DFT results

[DFT (PBEsol)] orthorhombic TiTaP (No. 59): density = 9.364 g/cm³, mean distance to the nearest neighbour = 2.509 Å, lattice constant a = 3.413 Å, lattice constant b = 3.969 Å, lattice constant c = 6.802 Å, mean distance from the Ta site to its 8 nearest neighbours = 2.636 Å
[r2SCAN meta-GGA] orthorhombic MgZn2Al3 (No. 65): bulk modulus = 77 GPa
[MACE-MPA-0 (machine-learned potential)] CdTe, +0.8% strain applied along the [110] axis: energy relative to the unstrained cell = 0.239 meV/atom, uniaxial stress, positive in tension = 0.259 GPa
[AFQMC] tetragonal Be2CuAlS4 (No. 121): cohesive energy = 4.432 eV/atom
[DFT (PBEsol)] tetragonal PtZn3 (No. 139): resistivity from phonons at 300 K (in the basal plane) = 8.250 μΩ cm, resistivity from phonons at 300 K (along c) = 14.71 μΩ cm, electron-phonon coupling constant λ = 0.342, electrons' mean free path at 300 K = 12.61 nm
[DFT (PBEsol)] orthorhombic Sc5YN6 (No. 47): shear modulus (Hill average) = 154.3 GPa, Young's modulus (Hill average) = 369.2 GPa, Poisson's ratio (Hill average) = 0.197, longitudinal speed of sound in a polycrystal = 9.329 km/s, transverse speed of sound in a polycrystal = 5.734 km/s, elastic Debye temperature = 829.2 K
[DFT (PBEsol)] trigonal Pb3Sn3S4Se2 (No. 156), +2% strain applied along the [0001] axis: volume = 25.6 Å³/atom
[DFT (PBEsol)] rhombohedral CdAl4As4Se (No. 160): elastic constant C13 = 38.67 GPa, elastic constant C33 = 132.2 GPa, elastic constant C44 = 28.32 GPa, Poisson's ratio (Hill average) = 0.289, longitudinal speed of sound in a polycrystal = 5.170 km/s, transverse speed of sound in a polycrystal = 2.815 km/s
[EAM (force field)] cubic Co7Au (No. 225): bulk modulus = 173 GPa
[GFN1-xTB (tight binding)] tetragonal B7NP6 (No. 119): mean electron effective mass = 0.45 m_e
[r2SCAN meta-GGA] In2AlN3 (P3m1), -2% biaxial strain in the (0001) plane: lowest optical phonon at the zone centre (negative if imaginary) = 68.82 cm⁻¹, mean lattice thermal conductivity at 300 K = 65.56 W/(m K), lattice thermal conductivity across the c axis at 300 K = 74.98 W/(m K), lattice thermal conductivity along the c axis at 300 K = 46.71 W/(m K), mean lattice thermal conductivity at 300 K with a single isotope of each element = 66.05 W/(m K)
[HSE06 hybrid DFT] Mn2PtGe (P4/mmm), -1.2% uniaxial strain along [100]: volume = 15.6 Å³/atom
[r2SCAN meta-GGA] BaSnF6 (Fm-3m): volume = 23.7 Å³/atom
[DFT (PBEsol)] tetragonal BaEu4Y (No. 123): lowest optical phonon at the zone centre (negative if imaginary) = 33.76 cm⁻¹
[HSE12s] cubic ordered Ca3In0.5Ga0.5O (No. 225): calculated band gap = 0.00 eV
[r2SCAN meta-GGA] tetragonal ordered CdS0.5Se0.25Te0.25 (No. 121): density = 5.246 g/cm³, mean distance to the nearest neighbour = 2.612 Å, lattice constant a = 6.118 Å, lattice constant c = 12.19 Å, mean distance from the Cd site to its 4 nearest neighbours = 2.649 Å
[DD-RSH-CAM+SOC] orthorhombic RhAsSe (No. 29): calculated smallest direct gap = 1.821 eV
[HSE06 hybrid DFT] monoclinic ordered Hf0.5Zr0.5GeO4 (No. 8), under 20 GPa pressure: calculated smallest direct gap = 6.150 eV
[PET-OMAD-S (machine-learned potential)] tetragonal YAlO2S (No. 99) (remark: without LO-TO splitting): highest zone-center phonon frequency = 626 cm-1
[GFN1-xTB (tight binding)] anti-rutile Ti2N, biaxially strained by -2% in the (110) plane: energy relative to the unstrained cell = 5.936 meV/atom, mean in-plane stress, positive in tension = -3.900 GPa
[DFT (PBEsol)] trigonal Pb2SnS2Te (No. 164) (remark: without LO-TO splitting): highest zone-center phonon frequency = 215 cm-1
[r2SCAN meta-GGA] rhombohedral NbPdS2 (No. 166) (remark: doubtful): Drude plasma energy (along c) = 1.902 eV, resistivity times mean free path, ρλ (along c) = 67.15 10⁻¹⁶ Ω m²
[PET-OMat-S (machine-learned potential)] AgCuZnAl (F-43m) (remark: without LO-TO splitting): highest zone-center phonon frequency = 224 cm-1
[PET-OMat-S (machine-learned potential)] tetragonal Ni5Ag (No. 123), in the unit cell of Pd5Ag (remark: doubtful: a control may not isolate what it is meant to, or may not be quite as described): lowest optical phonon at the zone centre (negative if imaginary) = -64.66 cm⁻¹
[r2SCAN+rVV10] orthorhombic BN (No. 42), under 1 GPa pressure: lattice constant a = 2.502 Å, lattice constant b = 6.391 Å, lattice constant c = 4.325 Å, density = 2.383 g/cm³, mean distance to the nearest neighbour = 1.443 Å, shortest distance from N to its first shell of neighbours = 1.443 Å; vs measured: BN (cubic (β), F-43m) at ambient pressure: density 3480 kg/m³
[SevenNet-l3i5 (machine-learned potential)] cubic ordered PtSi0.75Ge1.25 (No. 215): bulk modulus = 124 GPa
[BEEF-vdW] Mg2NbPd3 (P4/mmm): formation energy = -0.54 eV/atom
[r2SCAN meta-GGA] hexagonal Li3Zn (No. 187): volume = 17.2 Å³/atom
[r2SCAN meta-GGA] rhombohedral In3B2P4Sb (No. 160) (remark: without LO-TO splitting): highest zone-center phonon frequency = 741 cm-1
[HSE06 hybrid DFT] tetragonal LaTiSiGe2 (No. 119): calculated band gap = 0.00 eV
[r2SCAN+D3(BJ)-ATM] rhombohedral ordered Na0.5Li0.5SnBr3 (No. 146): static dielectric constant = 16.5
[r2SCAN meta-GGA] VWGe2Si2 (C2/m), on the lattice of TaWGe2Si2: mean distance to the nearest neighbour = 2.648 Å, mean distance from the V site to its 10 nearest neighbours = 2.663 Å